crystal, space group, case, method, remark, lowest stable charge state [e]
monoclinic InGaZnO4, P2/m, "H–vacancy defect pair (H_{i}–V_{Ga}), an ordered alloy", hybrid DFT (HSE06), shallow levels aren't counted, -2
monoclinic HfO2, -, La–Al defect pair (La_{Hf}–Al_{Hf}), hybrid DFT (HSE06), shallow levels aren't counted, -2
rutile GeO2, -, H–N defect pair (H_{i}–N_{O}), hybrid DFT (HSE06), shallow levels aren't counted, 0
beta-Ga2O3, C2/m, In–C defect pair (In_{Ga}–C_{O}), hybrid DFT (HSE06), shallow levels aren't counted, -2